First-principles data

Within LDA, the (101) surface plane of intermetallic V2Sn (space group I4/mmm) (12.1 Å thick) is found to have an average DOS within approximately ±0.2 eV of the Fermi level of 0.941 states/eV per atom.

The (110) surface plane of intermetallic WFePt2 (space group P4/mmm) (7.7 Å thick) was studied in HSEsol, where its average DOS within approximately ±0.2 eV of the Fermi level equals 0.474 states/eV per atom, its spin polarization near EF equals -33.05 % and its largest single-site spin moment (m_max) equals 3.557 μ_B.

The (010) surface plane of La6GeSe5 (space group C2/m) (19.3 Å thick) was studied in PBEsol, where its average DOS within approximately ±0.2 eV of the Fermi level equals 0.503 states/eV per atom.

The (10-10) surface plane of strontium aluminum antimonide (Sr6AlSb2) (space group P-62m) (14.9 Å thick) was studied in r²SCAN, where its average DOS within approximately ±0.2 eV of the Fermi level equals 0.604 states/eV per atom.

The (010) surface plane of intermetallic Rh3CuZn2 (space group Cmmm) (18.9 Å thick) was studied in r2SCAN+SOC, where its average DOS within approximately ±0.2 eV of the Fermi level equals 1.108 states/eV per atom.

A (100) thin film of intermetallic NbIr2Cu (thickness ≈ 8 Å, indexed as {110} in the underlying tetragonal cell, Zn substituted for the outermost Cu) was studied in rev-vdW-DF2, where its average DOS within approximately ±0.2 eV of the Fermi level equals 0.928 states/eV per atom.

The (11-20) surface of Zr4C2SbS (space group P-6m2) (6.8 Å film) was studied in PBEsol, where its average DOS within approximately ±0.2 eV of the Fermi level equals 0.560 states/eV per atom.

The (100) surface of Rh3Pt (space group I4/mmm) (5.7 Å film) was studied in HISS, where its average DOS within approximately ±0.2 eV of the Fermi level equals 0.772 states/eV per atom.

The (11-20) surface plane of intermetallic ScPdGa (space group P-6m2) (8.7 Å thick) was studied in HSE06, where its average DOS within approximately ±0.2 eV of the Fermi level equals 0.483 states/eV per atom.

The (11-20) surface plane of scandium tin bismuth nitride (Sc4SnBiN2) (space group P-6m2) (6.6 Å thick) was studied in r2SCAN+D3(BJ), where its average DOS within approximately ±0.2 eV of the Fermi level equals 0.675 states/eV per atom.

Within HSE06, the (110) surface plane of intermetallic RuPdZnGa (space group F-43m) (8.5 Å thick) is found to have an average DOS within approximately ±0.2 eV of the Fermi level of 0.370 states/eV per atom.

Within PBEsol, the (110) surface of Zr2RuZn (space group P4/mmm) (9.2 Å film) is found to have an average DOS within approximately ±0.2 eV of the Fermi level of 0.647 states/eV per atom.